According to ωB97M-V/SMD//B3LYP-D4 with no outer waters, [Cu(C<sub>9</sub>H<sub>6</sub>NO)(H<sub>2</sub>O)]⁰(aq) (distorted T-shaped, singlet, ligand bound by 1 phenolic O and 1 ring N; ligand, in any protonation state: 8-hydroxyquinolinate) has an IAO charge on Cu of 0.72 e, an intrinsic atomic orbital charge on the 8-hydroxyquinolinate ligand of -0.82 e, a q<sub>IAO</sub>(H2O ligand) of 0.10 e and a most positive H atomic charge (IAO) of 0.441 e.